Calculated properties

In4Ga3AlSe8 (P-42m), neutral In vacancy, 32-atom cell, from the pure elements by GGA-PBEsol (remark: doubtful: a reported test of magnetic order or of stability may not show what is said of it) => E_form 0.9 eV